Simulation summary

With HSE, we obtain for SnGeSe4 (C2) (-3% uniaxial strain along [100], other dimensions held) a lowest zone-center optical phonon frequency (negative if imaginary) of 48.58 cm^-1.
With GGA-PBEsol, we obtain for Fe2Cu3 (I4/mmm) a magnetic moment per atom of 1.03 μ_B/atom.